At the transition-state theory on HSE06-D3(BJ)//r2SCAN+rVV10 level, bis(ethylcyclopentadienyl)ruthenium adsorbed on a full inhibitor layer of 1,2,4-triazole (bound by triazole + NH2* → C2H2N3* + NH3; 3.4 per nm²), less one molecule per cell, on amorphous Si3N4 with 4.3 NH2 and 4.3 NH per nm² (1.16 nm² cell) (remark: not checked against measurements; one patch of a glass that a learned potential made; the slab has a lower form; with estimated vibrations) shows an Arrhenius activation energy of molecular desorption at 250 °C of 1.02 eV, a log10[k$_{des}$,mol (s⁻¹)] at 150 °C of 6.1, a log10[k$_{des}$,mol (s⁻¹)] at 250 °C of 8.5 and a log10[k$_{des}$,mol (s⁻¹)] at 350 °C of 10.0.
At the transition-state theory on r2SCAN+rVV10 level, ethanethiol adsorbed on methylated a-SiO$_2$ (SiOCH model) with 2.8 Si-CH$_3$ and 1.4 OH per nm² (1.45 nm² supercell) (remark: not checked against measurements; one patch of a glass that a learned potential made; the slab may have a lower form) shows an Arrhenius activation energy of molecular desorption at 250 °C of 0.51 eV, a base-10 logarithm of the Arrhenius A factor for non-dissociative desorption in s⁻¹ at 250 °C of 16.0, a log10[k$_{des}$,mol (s⁻¹)] at 150 °C of 9.9, a log10[k$_{des}$,mol (s⁻¹)] at 250 °C of 11.1, a log10[k$_{des}$,mol (s⁻¹)] at 350 °C of 11.9 and a log10[k$_{des}$,mol (s⁻¹)] at 450 °C of 12.4.
According to transition-state theory on optB88-vdW//r2SCAN+rVV10, dicarbonyl(methylcyclopentadienyl)(nitrosyl)molybdenum adsorbed on a full inhibitor layer of aniline (bound by aniline → C6H6N* + ½ H2; 2.0 per nm²) on bare W(110) (1.48 nm² cell) (remark: not checked against measurements; with estimated vibrations) has an Arrhenius activation energy of molecular desorption at 250 °C of 3.32 eV, a log10[k$_{des}$,mol (s⁻¹)] at 150 °C of -17.4, a log10[k$_{des}$,mol (s⁻¹)] at 250 °C of -9.8 and a log10[k$_{des}$,mol (s⁻¹)] at 350 °C of -4.7.
At the transition-state theory on rev-vdW-DF2//r2SCAN+rVV10 level, tetrakis(dimethylamido)hafnium adsorbed on a full inhibitor layer of ethanol (bound by EtOH + OH* → C2H5O* + H2O; 4.1 per nm²) on amorphous TiO$_2$ film surface with an areal OH density of 4.1/nm² (1.46 nm² supercell) (remark: not checked against measurements; one patch of a glass that a learned potential made; with estimated vibrations) shows an Arrhenius activation energy of molecular desorption at 250 °C of 1.26 eV, a log10[k$_{des}$,mol (s⁻¹)] at 150 °C of 7.9, a log10[k$_{des}$,mol (s⁻¹)] at 250 °C of 10.8 and a log10[k$_{des}$,mol (s⁻¹)] at 350 °C of 12.7.